freestanding ZrO2 membrane with (100) faces and 6 cation layers, derived from the polar oIII polymorph (Pca2_1), polar axis c, with 1 × (O replaced by NH) on each face per 26 Å² cell by r2SCAN+rVV10 (remark: not checked against measurements) => surface stress f along the 5.06 Å cell axis (f > 0 for tension) -0.23 N/m, surface stress τ transverse to the 5.06 Å unit-cell edge (τ > 0 tensile) 0.08 N/m, absolute in-plane shear surface stress parallel to the 5.06 Å cell edge 5.25 N/m
NiSi2 (space group Fm-3m), W on Ni's site by RPBE (remark: not checked against measurements; the real crystal may never be dilute in its defects; may not be converged with the cell's size) => formation energy above that of the most favorable W site, at the Ni-rich extreme where the formation energy of a native defect falls to zero 0.32 eV, formation energy above that of the most favorable W site, at the Si-rich extreme where the formation energy of a native defect falls to zero 0.00 eV, relative formation energy of W (most stable site = 0) at chemical potentials midway between the two limits 0.00 eV